w-AlN, Ni at an interstitial site, in the lowest form on its migration path
functional: r²SCAN
remark: not checked against measurements
relaxation volume in charge state 0: 10.9 Å^3

reaction AsOBr₂(g) + e⁻ → AsBr₂(g) + O⁻(g)
functional: CCSD(T)//ωB97X-D3(BJ)
remark: not checked against measurements
0 K thermochemical threshold energy: 1.98 eV